Computed values

Within TASK, an O vacancy with added NH near the interface of amorphous Al2O3 on β-Ga2O3(-201) (1.1 Å into the amorphous Al2O3 from interface 1) (remark: one site in one model; a metastable level in HSE06; the glass itself may hold the carrier; the passivant doesn't stay bonded at the defect; includes a wider rearrangement of the stack; its depth differs with its charge; the same calculation in HSE06 missed its lab check) is found to have a (+3/+2) CTL referenced to the VBM of β-Ga2O3 of 0.73 eV.